First-principles data

| compound | space group | functional | result |
|---|---|---|---|
| ZrAu₂Al | P6₃/mmc | DFT (PBEsol) | DOS within ~0.2 eV of EF 0.500 states/eV per atom; G_VRH 56.89 GPa; Young's modulus (Voigt–Reuss–Hill average) 151.8 GPa; second-order elastic constant C11 223.6 GPa; second-order elastic constant C12 126.4 GPa; second-order elastic constant C13 107.2 GPa |
| BaMo₃Te₃ | P6₃/m | HSE06 hybrid DFT | bulk modulus B 51 GPa |